At the SG4 level, GaAl$_{4}$N$_{2}$As$_{3}$ (I-4m2) shows a bulk modulus of 105 GPa. According to EAM (force field), NiAg (Pmma) (remark: without LO-TO splitting) has a top optical phonon of 218 cm-1. At the GGA-PBEsol level, Nb$_{5}$Ir$_{4}$Pd (P4/mmm) (+2% axial strain along [001] at fixed cross-section) shows a density of states within about 0.2 eV of the Fermi level of 0.850 states/eV per atom, an energy relative to the unstrained cell of 7.684 meV/atom and a uniaxial stress, positive in tension of 8.402 GPa. According to GGA-PBEsol, Mg$_{2}$Ta$_{3}$O$_{8}$ (C2/m) (remark: doubtful: a missing or small moment may come from starting with too little spin, or none) has a density of states within about 0.4 eV of the Fermi level of 0.262 states/eV per atom. According to MEAM (force field), Co$_{5}$Fe$_{3}$ (Cmmm) has a shear modulus (Hill average) of 80.16 GPa, a Young's modulus (Hill average) of 213.7 GPa, a Poisson's ratio (Hill average) of 0.333, a longitudinal speed of sound in a polycrystal of 6.196 km/s, a transverse speed of sound in a polycrystal of 3.099 km/s and an elastic Debye temperature of 458.6 K. At the r²SCAN level, Ga$_{4}$Al$_{3}$PAs$_{6}$ (R3m) shows a calculated band gap of 1.4 eV. According to r²SCAN, GeSi$_{5}$ (P-3m1) has a hole mass (harmonic mean over directions) of 0.201 m_e. According to HSE06, Zr$_{2}$RuGe$_{2}$ (P4/mbm) has a calculated band gap of 0.0 eV. According to r²SCAN, Cd$_{2}$Mg$_{3}$S$_{3}$Se$_{2}$ (Imm2) has an energy of formation of -1.3 eV/atom. At the r²SCAN level, Si$_{2}$GeC$_{3}$ (Cm) (-1.6% equibiaxial strain in (100)) shows a lattice constant a of 31.28 Å, a lattice constant b of 3.078 Å, a lattice constant c of 5.329 Å, a density of 4.331 g/cm³, a mean distance to the nearest neighbour of 1.882 Å and a shortest distance from Ge to its first shell of neighbours of 1.913 Å. According to GGA-PBEsol, Ni$_{6}$PdCo (P4/mmm) has a spin polarisation near the Fermi level of -74.96 %, a largest spin moment on one atom of 1.786 μB, a magnetocrystalline anisotropy (positive for an easy axis) of 0.019 meV/atom, a magnetocrystalline anisotropy per volume (positive for an easy axis) of 0.283 MJ/m³ and an orbital moment of the most magnetic element of 0.087 μB. At the PET-OMat-S (machine-learned potential) level, Pd$_{3}$InSn$_{2}$ (P-6m2) shows a lowest optical phonon at the zone centre (negative if imaginary) of 41.81 cm⁻¹. According to GGA-PBEsol, Cd$_{5}$ZnS$_{4}$TeSe (Pm) has a mean electron mass of 0.08 m_e. According to GGA-PBEsol, Pb$_{2}$Sn$_{3}$O$_{8}$ (C2/m) (in the Ca$_{2}$Sn$_{3}$O$_{8}$ lattice) has a calculated smallest direct gap of 2.079 eV. According to SCAN+rVV10, TiNbAs (P4/nmm) (on the lattice of TiNbSb) has a density of states within about 0.2 eV of the Fermi level of 0.654 states/eV per atom. According to GGA-PBEsol, NiAuPd$_{3}$In (P-6m2) (remark: doubtful: the average over energy may be far from the value at the Fermi level itself, and can even change the other way) has a density of states within about 0.2 eV of the Fermi level of 0.492 states/eV per atom.